DFT results

Formula & Space group & System & Theory & Result \\
\hline
ordered Al$_{0.5}$In$_{0.5}$P$_{0.25}$As$_{0.25}$Sb$_{0.5}$ & Cm & uniaxial strain ∥ [100]: -0.5% & HSE06 & volume 27.9 Å³/atom \\
AlBNP & Pmm2 & (010) plane strained biaxially by -3%, remaining dimensions unchanged & HSE06 & computed band gap 0.00 eV \\